Simulation summary

hcp Al [P63/mmc] | DFT (PBEsol) | bulk modulus: 79 GPa [experimental value: Al (Fm-3m): bulk modulus = 75 GPa (293 K)]
SnGeO2Se2 [Cmmm] | SevenNet-0 (machine-learned potential) (remark: doubtful: it relaxed to a cell whose proportions differ from the given one's by over 8%) | lowest Γ-point phonon frequency excluding acoustic modes (imaginary reported as negative): -51.34 cm-1